Calculated properties

Compound & Symmetry & System & Functional & Remark & Result \\
\hline
polar o-Hf0.5Zr0.5O2 with 6.25% of the cations replaced by Ga and 1.56% of the O sites left vacant as compensation & - & (001)-oriented film at +2% biaxial strain, single Hf15Zr15Ga2O63 special quasirandom structure & r2SCAN & not checked against measurements & orientationally averaged static dielectric constant, clamped cell 28.1; ε_zz^S (static, z along the film normal) 30.7; average high-frequency dielectric constant ε_∞ 4.78; static dielectric constant along the long a axis at fixed strain 21.2; strain-clamped static dielectric constant ε_bb 32.4; static k value along the polar c axis at fixed strain 30.7 \\
MgO & Fm-3m & P diffusing interstitially, path: the lowest for long-range travel, charge +3 & r2SCAN & a rival form or path lies close; not checked against measurements & minimum eigenvalue of ΔP_ij = P_ij(saddle) − ⟨P_ij(ground state)⟩, averaged over orientations, P being the elastic dipole tensor (positive for expansion) -5.6 eV; intermediate principal component of the activation elastic dipole, saddle point minus orientation-averaged ground state (positive if it expands the crystal) 2.7 eV; largest principal value of the saddle-point elastic dipole tensor relative to the orientationally averaged ground-state dipole tensor (positive for lattice expansion) 15.5 eV \\
gas-phase dissociative electron attachment e⁻ + 4-MeOC6H4NH2 → C6H6NO (SMILES Nc1ccc([O])cc1) + CH3⁻ & - & parent molecule: 4-methoxyaniline & ωB97M-V//ωB97X-D3(BJ) & not checked against measurements & thermochemical onset at 0 K 2.35 eV \\
a-InGaZnO (In:Ga:Zn = 3:1:2) & - & O atom (bonded to 3 In and 1 Ga at 1.87 to 2.52 Å), defect-free quenched configuration #1 & HSE06 on r2SCAN geometries & such values missed their lab check; a learned potential made the glass; the sign means little, as η is near 1 & ¹⁷O QCC (C_Q) -3.19 MHz \\
the Σ3 (111)[1-10] symmetric tilt grain boundary in fcc Rh & - & pulled along its normal at 0 K with the lateral lattice held, 12-site bicrystal 2.7 Å across at its narrowest with boundaries 13 Å apart, 450 eV cutoff, strain counted from the clean bicrystal's length, tension positive & RPBE & - & normal traction at 0% strain 0.2 GPa; normal traction at 3% strain 12.1 GPa; normal traction at 6% strain 20.8 GPa; normal traction at 9% strain 26.9 GPa; normal traction at 12% strain 31.0 GPa; normal traction at 13.5% strain 32.4 GPa \\
gaseous CuCp(PEt3) & - & - & PBE0-D3(BJ) & - & Cu-C internuclear separation (center-ligand) 2.196 Å; Cu-P internuclear separation (center-ligand) 2.114 Å; intrinsic atomic orbital charge on the central Cu 0.68 e; central-atom Cu charge from Bader charge analysis 0.34 e \\
a-HfO2 with an OH site density of 6.7 sites/nm² & - & reaction Hf(NMe2)4 → HfC8H24N4(H)* (in which the surface's O-H bond parts, with what it took from the surface in brackets; Hf(NMe2)4 = tetrakis(dimethylamido)hafnium) at a full inhibitor layer of benzenethiol (bound by PhSH + OH* → C6H5S* + H2O; 4.2 per nm²), 1.19 nm² supercell & rev-vdW-DF2//r2SCAN+rVV10 & not checked against measurements; an unconfirmed saddle; one patch of a glass that a learned potential made; other bonds change too & saddle-point energy relative to the isolated reactants 1.86 eV; activation barrier from the adsorbed state 2.55 eV; transition-state destabilization by the inhibitor (positive if raised), inhibited minus uninhibited surface at their respective best sites 3.73 eV \\
surface-hydroxylated (0001) α-Al2O3 (areal density of bridging OH = 15.3 nm⁻²) & - & C atom (in C2H6Al; bonded to 3 H and Al; one of 2 alike) of the adsorbed product of the step O-H* + AlMe3 → O-AlMe2* + CH4, adsorbed at an areal density of 0.73/nm² & HSE06 ΔSCF on r2SCAN+rVV10 geometries & not checked against measurements; the product may have lower forms & C 1s XPS chemical shift vs. gas-phase Al(CH3)3 (its C bonded to 3 H and Al) -2.51 eV \\
reaction Pt(MeCp)(CH3)2* → Pt(CH3)2* + (MeCp)* on Pt(111) & - & - & r2SCAN+rVV10//rev-vdW-DF2 & the same calculation in rev-vdW-DF2 missed its lab check & intrinsic activation energy of the surface step, from the adsorbed reactant 0.43 eV \\
a-InGaZnO (In:Ga:Zn = 1:3:6) & - & Zn atom (bonded to 4 O at 1.86 to 2.04 Å), defect-free quenched configuration #3 & HSE06 on r2SCAN geometries & such values missed their lab check; a learned potential made the glass; the sign means little, as η is near 1 & ⁶⁷Zn quadrupole coupling constant (C_Q) 19.8 MHz \\
amorphous WO3 with 4.1 OH/nm² (model of the native oxide on W) & - & reaction MoCl5 → MoCl4* + Cl* at a full inhibitor layer of (dimethylamino)trimethylsilane (bound by SiMe3(NMe2) + H* → SiC3H9* + C2H7N; 2.7 per nm²), less one molecule per cell,, supercell area 1.46 nm², p_gas = 10 Pa & transition-state theory on rev-vdW-DF2//r2SCAN+rVV10 & not checked against measurements; from a constrained structure, not a true saddle; one patch of a glass that a learned potential made; the product can fall back, so it assumes a further step that takes 1 s; with estimated vibrations & log10 of the net turnover frequency in s⁻¹ at 250 °C, neglecting competing reactions -6.9; log10 of the net turnover frequency in s⁻¹ at 400 °C, neglecting competing reactions -8.3; log10 of the net turnover frequency in s⁻¹ at 550 °C, neglecting competing reactions -9.2 \\
fluorinated anatase TiO2(101), with 5.2 terminal F and 5.2 bridging F per nm² & - & etch step *TiF2 + *O + HF(g) + H2O(g) → *TiF2-F + *O-H + H2O(g) (HF splitting its H-F bond over TiF2 and O, with H2O as the proton's relay), 1.16 nm² cell & r2SCAN+rVV10 & - & product-state length of the new Ti-F bond 2.00 Å; product-state length of the new O-H bond 0.97 Å \\
formation of [Zr(NO2)(OH)3(H2O)2] and H2O from [Zr(OH)4(H2O)2] and HNO2 in aqueous solution & - & ligand, in any protonation state: nitrite & PBE0-D3(BJ)/SMD//B3LYP-D4 with no outer waters & not checked against measurements, and ωB97M-V/SMD's mean absolute error on binding constants is 8.1 log units & base-10 logarithm of the equilibrium constant at 25 °C 5.0 \\
the reaction C2H2* → 2 CH* on Mo(321) & - & - & harmonic transition-state theory on r2SCAN+rVV10//rev-vdW-DF2 & the same calculation in rev-vdW-DF2 missed its lab check on barriers & log10 k_fwd (s⁻¹) at 200 °C -0.5; log10 k_fwd (s⁻¹) at 300 °C 1.9; log10 k_fwd (s⁻¹) at 400 °C 3.7; log10(k_rev/s⁻¹) at 300 °C, per site at unit coverages 1.9; log10 of the fraction of gas-phase collisions with the surface that lead to reaction at 300 °C 0.0 \\
N dangling bond (backed by two Si) near the interface of Si3N4 on the polar faces of Al0.25Ga0.75N & - & 3.3 Å into the amorphous Si3N4 from interface 2, the N face, (000-1), of Al0.25Ga0.75N against Si3N4, total charge 0, reaction: N• + H2 → N-H + H & HISS & one path at one site in one model; the released atom ends up bonded, not free; an end point may not be fully relaxed; more than one step, with one saddle converged; the reactants have a lower arrangement; not checked against measurements & forward energy barrier 0.59 eV \\
TaAs & I4_1md & free-standing [110] nanowire (d = 0.43 nm), Ta2As2 per period, 4 atoms in total & PBEsol on rescaled r2SCAN geometries & - & g(E_F), electronic density of states per atom at the Fermi level 0.628 states/(eV atom) \\
CH3CH(CH3)O* dissociation into CH3C(CH3)O* and H* on the Si-terminated C49-TiSi2(021) surface (a < c < b) & - & - & r2SCAN+rVV10//rev-vdW-DF2 & not checked against measurements; the surface itself rearranges & reaction energy with each species adsorbed separately 0.58 eV \\
Cl-doped amorphous In-Zn-O (one Cl_O, In:Zn = 1:1) & - & - & DD-PBE0 & a learned potential made the glass; not checked against measurements; some sites trap no further electrons; some of its traps are shallow in r2SCAN, and may ionise in a larger cell & site-to-site variation (standard deviation) of the +1/-1 defect level 0.33 eV \\
Pd(111) with one top-layer Pd atom replaced by In & - & - & rev-vdW-DF2 & - & z(In) − z(top atoms of clean surface) 0.15 Å; In offset from the lattice site 0.16 Å; closest indium–palladium contact distance 2.77 Å; Bader effective charge of In 0.70 e; largest host-lattice atomic displacement u_max 0.03 Å \\
LiPt & P-6m2 & r2SCAN structure & PBEsol & - & resistivity–mean free path product for transport along a, constant-λ approximation 7.30 ×10⁻¹⁶ Ω m²; c-axis ρ₀λ figure of merit in the constant-mean-free-path approximation 31.4 ×10⁻¹⁶ Ω m²; constant-mean-free-path ρλ (harmonic mean over the three principal axes) 9.80 ×10⁻¹⁶ Ω m² \\
β-Si3N4(0001) with 6.0 OH and 6.0 NH per nm², carrying the product of O-H* + MoO2(acac)2 → O-MoO2(acac)* + Hacac & - & reaction MoO2(acac)* + H2 → MoHO(OH)(acac)*, 1.50 nm² cell, gas at 10 Pa & transition-state theory on rev-vdW-DF2//r2SCAN+rVV10 & not checked against measurements; the slab has a lower form; with estimated vibrations & log10 of the first-order rate constant for reaction of the adsorbed species, in s⁻¹, at 250 °C -4.7 \\
a-InGaZnO (In:Ga:Zn = 5:1:6) & - & O atom (bonded to 1 In and 3 Zn; 3.06 Å from the defect) at an O vacancy (charge +2; the missing O was bonded to 1 In, 1 Ga and 2 Zn; nearest metals Zn at 2.0 Å, Ga at 2.1 Å, In at 2.3 Å, Zn at 2.8 Å and Zn at 3.0 Å) & HSE06 on r2SCAN geometries & such values missed their lab check; a learned potential made the glass & ¹⁷O QCC (C_Q) 1.68 MHz \\
the aqueous cleavage of the Si-O bond of Si(CH3)(OH)2-OSi(OH)3 (a cluster model of a low-k organosilicate) by HF2⁻ & - & 3 further explicit waters, etchant at 1 mol/L, associative path & ωB97M-V/SMD//B3LYP-D4 & this method missed its lab check & electronic energy ΔE of the prereaction complex referenced to the free reactants -76.8 kJ/mol; electronic energy of TS1 (Si–F bond formation and H transfer) relative to the separated reactants -31.3 kJ/mol; electronic energy of formation of the first intermediate (adduct) from the isolated reactants -36.1 kJ/mol; electronic energy change from the isolated reactants to transition state 2 (hydrogen transfer) -33.2 kJ/mol; electronic energy change on forming the second intermediate (an adduct) from the isolated reactants -41.6 kJ/mol; electronic energy of the silicon–oxygen bond cleavage transition state (TS3) referenced to the infinitely separated reactants -39.1 kJ/mol \\
surface reaction CH2C(CH2)CH2O_ads → CH2C(CH2)CHO_ads + H_ads on single-crystal Ru(0001) & - & - & RPBE//rev-vdW-DF2 & not checked against measurements & reaction energy with each species adsorbed separately -0.43 eV \\
CO adsorbed on amorphous SiO2 with 4.1 F per nm² & - & molecular adsorption, coverage 0.69 nm⁻² & rev-vdW-DF2//r2SCAN+rVV10 & not checked against measurements; one small patch, and a learned potential made the glass; the surface is metastable, as it has a lower form & adsorption energy, defined as E(adsorbate/surface) − E(surface) − E(free adsorbate) -0.18 eV \\
Al2O3/Si(001) & - & O atom (bonded to 1 Si at 1.61 Å and 1 Al at 1.74 Å with an angle of 168°; 3.3 Å from the defect's centre; 1.2 Å into the amorphous Al2O3 from the interface) at a Si dangling bond (backed by three Si) (charge 0; spin moment 1 μB; 0.6 Å into the Si from the interface) in a stack & r2SCAN ΔSCF on HSE06 geometries & atoms' shifts narrowly missed their lab check; one small model of the interface; the mean of any spin-split line & O 1s XPS peak shift toward higher binding energy from the average position inside the amorphous Al2O3 before the defect is introduced -1.07 eV \\
La,Ti-codoped polar orthorhombic (Pca2_1) HfO2 with La on 12.5% and Ti on 6.25% of the cation sites and compensating vacancies on 3.12% of the O sites & - & σ = 0, Hf26La4Ti2O62 SQS (one configuration), monodomain, direction 1 = longest axis, direction 3 = +P defined from the fluorite structure & r2SCAN & not checked against measurements; the polar phase is strongly distorted & stiffness tensor element c44 72 GPa; stiffness tensor element c55 30 GPa; stiffness tensor element c66 78 GPa \\
a free-standing (110) film of 10 cation layers cut from monoclinic (P21/c) Hf0.5Zr0.5O2 & - & Hf and Zr in alternate planes, bare & r2SCAN+rVV10 & not checked against measurements & surface energy per unit area (mean of both faces) 1.81 J m⁻²; relative energy ΔE referenced to monoclinic P21/c bulk 431.5 meV per cation; ΔE_bulk of the parent phase relative to the m-phase (P21/c) 0.4 meV per cation; absolute value of the vacuum-level discontinuity across the film 0.08 eV \\
gaseous Co(CO)2⁻ & - & singlet, anion of: dicarbonylcobalt & ωB97X-D3(BJ) & a ground state's spin is unsure & charge on the Co atom from Hirshfeld population analysis (HPA) -0.25 e; Hirshfeld charge per carbonyl ligand -0.38 e \\
clean MnO(100) surface & - & reaction Mn* + 2 Hacac(g) → Mn vacancy holding 2 H + Mn(acac)2(g) at a top Mn atom (originally bonded to 5 O), 1.35 nm² surface cell & RPBE//r2SCAN+rVV10 & r2SCAN+rVV10 missed its lab check on which materials etch & overall reaction energy per atom removed -0.44 eV \\
borophosphosilicate glass with three B and two P to 14 Si (modelled as Si28B6P4O75) & - & one Xe atom, at one cell's bottleneck, in a ring of 5 Si, 2 P and 7 O atoms, centred 0.87 Å from the nearest atom of the undisturbed glass, closest contact Xe to O 2.87 Å & r2SCAN+rVV10 & not checked against measurements; the glass is a bond-switching model; bonds of the glass change; counted from a lower form of the glass & permeation energy barrier ΔE_perm (top of the easiest pathway through the glass, with the free gas as zero) 1.97 eV; migration energy E_m (deepest site to the peak of the lowest-barrier path across the glass) 2.14 eV; zero-point energy correction to the permeation barrier 0.02 eV \\
cleavage of the In–N bond by HBr in water for the In(OH)2(H2O)-NH2 cluster model of InN & - & 1 M pre-complexed etchant, +3 explicit H2O, new metal-ligand bond forms first & PBE0-D3(BJ)/SMD//B3LYP-D4 & this method missed its lab check; the metal has fewer neighbors than in many solids, so may react far more easily than its film; the metal may hold too few waters; ωB97M-V's barriers on metals are below measured ones & ΔG‡ at 25 °C (maximum rise in G from the reactants or any prior minimum) 45.0 kJ/mol; log10(k_Eyring/s⁻¹) per bond at 25 °C with 1 mol/L pre-associated etchant 4.9 \\